hexagonal Mg₂Tl (10-10) surface (No. 189), 7.0-Å-thick slab by HSE06 hybrid DFT → work function 3.90 eV
HfTeSe4, Br substituting for Se (next to 2 Hf and 1 Te) in a sheet, 1 in 24 by r2SCAN meta-GGA (remark: doubtful) → work function 4.54 eV
MnAsSe (P21/c), (001) surface, 8.0 Å film by DFT-LDA → work function 5.05 eV
Ca2Pd6Sn (P-3m1), (0001) surface, 6.0 Å film by DFT-LDA (remark: doubtful) → work function 4.83 eV
BaPt4Si4 (I4/m), (100) surface, 12.7 Å film by HSE06 hybrid DFT → work function 4.17 eV
LiNbFeSn (F-43m), (110) surface, 6.5 Å film by DFT (PBEsol) (remark: doubtful) → work function 3.72 eV
rhombohedral Pd₈AuSn₆ (0001) surface (No. 148), 10.9-Å-thick slab by BEEF-vdW → work function 4.63 eV
rhombohedral Sc₄S (10-11) surface (No. 166), 8.8-Å-thick slab by HSE06 hybrid DFT (remark: doubtful: the cells may differ in a second way, such as a distortion that only some of them made, so their differences needn't come from the stated change) → work function 3.65 eV
Nb5Cr4Fe (P4/mmm), (110) surface, 8.6 Å film by r²SCAN+rVV10 → work function 4.54 eV
hexagonal MgYRh (10-10) surface (No. 189), 6.3-Å-thick slab by optB88-vdW → work function 3.37 eV
HfVGe (P4/nmm), (100) surface, 11.0 Å film by HSE06 hybrid DFT → work function 4.15 eV
MgYAl (P-62m), (10-10) surface, 6.3 Å film by r2SCAN meta-GGA → work function 2.96 eV
trigonal Sr₂LaTe₃ (10-10) surface (No. 164), 11.9-Å-thick slab by r2SCAN meta-GGA → work function 3.24 eV
WSTe (P63mc), sheet, 2 layers by optB88-vdW (remark: doubtful) → work function 3.19 eV
tetragonal Nb₅AlSn₂ (101) surface (No. 140), 6.9-Å-thick slab by HSE06 hybrid DFT → work function 3.98 eV
tetragonal SrAg₂Al₂ (100) surface (No. 139), 8.7-Å-thick slab by DFT (PBEsol) → work function 3.59 eV